Computed values

Task: estimate the HSE result for tetragonal Ag1 Cd1 Sn1 in I4mm (remark: without LO-TO splitting).
Answer: highest-frequency Γ mode without LO–TO splitting 111 cm-1